DFT results

r2SCAN meta-GGA run on B2 iron monosilicide, species: Si finished: negative of the energy of reaction with solid silicon = 0.30 eV per Si atom, first-step silicon uptake by weight of starting material = 33.5 %